First-principles data

AsIn<sub>3</sub>Sb<sub>2</sub> (P6<sub>3</sub>mc) / LDA (remark: doubtful: it includes the strain energy of another functional's geometry) / formation energy -0.1 eV per atom
Ge<sub>2</sub>Hf<sub>2</sub>NbTa (Immm) / vdW-DF-cx / formation energy -0.6 eV per atom
PPtY<sub>2</sub> (Amm2) / PET-OMat-S (machine-learned potential) / formation energy -1.3 eV per atom
Br<sub>6</sub>INa (R-3) / r2SCAN / formation energy -0.5 eV per atom
BeCd<sub>3</sub>Te<sub>4</sub> (I-42m) / GAM / formation energy -0.2 eV per atom
AgNbNi (P6<sub>3</sub>/mmc) / MACE-MPA-0 (machine-learned potential) / formation energy 0.1 eV per atom
CaPb<sub>2</sub>Se<sub>3</sub>SrTe (Pm) / PET-OMat-S (machine-learned potential) / formation energy -1.2 eV per atom
Na4Br3I (Pm-3m) / r2SCAN+SOC / formation energy -1.8 eV per atom
TiPdNiSi (F-43m) / BLYP (remark: doubtful: it includes the strain energy of another functional's geometry) / formation energy -0.4 eV per atom
HfPb<sub>2</sub>Se<sub>4</sub> (I4/mmm) / PBEsol / formation energy -0.6 eV per atom
CuCdInS3 (Cm) / SCAN (remark: doubtful: it includes the strain energy of another functional's geometry) / formation energy -0.7 eV per atom
Au10ZnAg (C2/m) / BEEF-vdW / formation energy -0.1 eV per atom